We ran ωB97M-V/C-PCM//B3LYP-D4 on the aqueous cleavage of the In-O bond of In(OH)2(H2O)-OIn(OH)2(H2O) (a cluster model of In2O3) by water (3 further explicit waters, in pure water, hydrolysis) (remark: this method missed its lab check; the change with temperature is unreliable; the metal has fewer neighbors than in many solids, so may react far more easily than its film; the metal may hold too few waters; ωB97M-V's barriers on metals are below measured ones; forms with a further bridge, which can be much lower, were left out) and found that its log10 of the Eyring rate per bond in s⁻¹ (80 °C, in pure water) is 7.9 and its log10 of the Eyring rate per bond in s⁻¹ (160 °C, in pure water) is 8.7. We ran DLPNO-CCSD(T)/CBS//B3LYP-D4 plus ωB97M-V/SMD solvation on the splitting of the Ge-Ge bond by HF under aqueous conditions in the GeH2(GeH3)-GeH3 cluster representing germanium (no explicit water beyond the model, etchant concentration 1 mol·L⁻¹, direct mechanism, no adduct formed) (remark: this method missed its lab check; the change with temperature is unreliable; ωB97M-V's barriers for Ge and SiGe are far above those from measured etch rates) and found that its log10 of the Eyring rate per bond in s⁻¹ (80 °C, 1 mol/L of etchant) is -18.8. When the GeH(OH)2-GeH3 germanium cluster model with its Ge-Ge bond oxidized by H2O2 and HF in aqueous solution (1 mol dm⁻³ preassociated etchant, 3 further water molecules treated explicitly, oxidation in more than one elementary step) is calculated with ωB97M-V/C-PCM//B3LYP-D4 (remark: this method missed its lab check; the change with temperature is unreliable; ωB97M-V's barriers for Ge and SiGe are far above those from measured etch rates), the log10 of the Eyring rate per bond in s⁻¹ (80 °C, 1 mol/L of preassociated etchant) is -6.1. We ran ωB97M-V/C-PCM//B3LYP-D4 on the aqueous cleavage of the Si-N bond of SiF3-NHSiH3 (a cluster model of silicon nitride) by water (2 further explicit waters, in pure water, associative path) (remark: this method missed its lab check; the change with temperature is unreliable; ωB97M-V's Si-N barriers are far below those from measured etch rates) and found that its log10 of the Eyring rate per bond in s⁻¹ (80 °C, in pure water) is 4.4 and its log10 of the Eyring rate per bond in s⁻¹ (160 °C, in pure water) is 4.5.